Calculated properties

crystal	space group	functional	dν/dP of the highest-wavenumber mode [cm-1/GPa]	Grüneisen parameter of the highest-frequency mode	B0 [GPa]
Ta2Mg2O7	P-1, No. 2	r²SCAN	5.0	0.68	118